First-principles data

Pb27Ti2WO33 (P1, triclinic) by r2SCAN+rVV10 -> ρ_calc 9.32 g/cm3, E_hull (compound itself excluded from the hull) 33 meV atom⁻¹, cohesion energy 4.62 eV per atom, DOS at EF 0.08 per eV per atom
ScMn6Ge6 (P6/mmm, hexagonal) by DFT (r2SCAN) -> ρ_calc 7.31 g/cm3, E_hull (compound itself excluded from the hull) 1 meV atom⁻¹, cohesion energy 3.87 eV per atom, DOS at EF 0.23 per eV per atom
MgRuO4 (I41md, tetragonal), face: (1 0 0) by the study of a magnetic slab (r2SCAN) -> increase in the most magnetic element's local moment at the surface -0.57 μB
half-Heusler MnPtSn (F-43m) by DFT (r2SCAN) -> modulus of elasticity in shear 31 GPa, Young modulus 86 GPa
Rh3SbTe (Cmcm, orthorhombic) by r2SCAN+rVV10 -> mean atomic volume 17.7 Å³ per atom
defect chalcopyrite CdGa2Se4 (I-4, tetragonal) by r2SCAN+rVV10 -> ρ_calc 5.28 g/cm3, E_hull (compound itself excluded from the hull) -18 meV atom⁻¹, cohesion energy 3.33 eV per atom; vs measured: density = 5.34 g/cm³ (thiogallate type (defect chalcopyrite))
Ag2BiGa2Al7S16 (C2, monoclinic) by DD-r2SCANH with spin-orbit coupling -> calculated band gap 1.94 eV
Ti3Se4 (P63/m, hexagonal), (10-10) surface, slab: large by DFT (r2SCAN) -> ΔE_H* (r2SCAN) -1.23 eV
Zn3Ni36MnO40 (P-1, triclinic) by hybrid DFT (HSE06) (remark: the magnetic order is undecided) -> maximum atomic magnetic moment μ_max 4.19 μB, volume magnetization μ0M 0.05 T, energy by which FM order is favored over the best competing order -95 meV per magnetic atom
Ag16Sn7RuTe8S16 (P1, triclinic) by r2SCAN+rVV10 -> incompressibility 39 GPa
rock-salt ThC (Fm-3m) by DFT (r2SCAN) -> modulus of elasticity in shear 78 GPa, Young modulus 196 GPa
Ga3AsTeSe2 (Cm, monoclinic) by r2SCAN+rVV10 -> mean atomic volume 25.4 Å³ per atom
NbSiO4 (I41/amd, tetragonal) by DFT (r2SCAN) -> maximum atomic magnetic moment μ_max 0.54 μB, volume magnetization μ0M 0.00 T, energy by which FM order is favored over the best competing order -13 meV per magnetic atom
AgGaTeSe (I212121, orthorhombic) by r2SCAN+rVV10 -> shallow-donor binding energy in the hydrogenic effective-mass approximation 9.4 meV, donor Bohr radius 67.2 Å, ε_static (point-charge screening) 11.4
TaFeSi (Pnma, orthorhombic) by DFT (r2SCAN) -> maximum atomic magnetic moment μ_max 2.17 μB, volume magnetization μ0M 0.00 T, absolute DOS spin polarization at EF 0.00 %, energy by which FM order is favored over the best competing order -80 meV per magnetic atom
Sr2La8Si5CO26 (P1) by DFT (r2SCAN) -> magnetic moment 0.00 μB/atom